Simulation summary

| crystal | case | theory | shortest bond from adsorbate O to surface Hf [Å] | shortest hydrogen bond (O-H···Cl, from the adsorbate's H to the acceptor) [Å] | largest change in O-H bond length on adsorption [Å] |
|---|---|---|---|---|---|
| H$_2$O + chlorinated monoclinic HfO$_2$($\bar{1}$11) system with 2.3 terminal and 6.9 bridging Cl per nm² | intact molecule, surface coverage 0.76 nm^-2 | r²SCAN+rVV10 | 2.54 | 2.23 | 0.021 |